First-principles data

| formula | space group | method | remark | result |
|---|---|---|---|---|
| monoclinic RhAgRu6 | P2/m | MACE-MPA-0 (machine-learned potential) | without LO-TO splitting | ω_max(Γ) 229 cm^-1 |
| Ta5In3 | Cmmm | HSE06 | - | formation enthalpy 0.05 eV atom⁻¹ |
| tetragonal CrMo2SiN2 | P4mm | WC | - | density of states N(E) averaged over approximately EF ± 0.2 eV 0.498 states/eV per atom |
| orthorhombic ordered GaSb0.5As0.5 | Ima2 | MACE-MPA-0 (machine-learned potential) | doubtful: a label or description may not fit the structure that was computed | formation enthalpy -0.15 eV atom⁻¹ |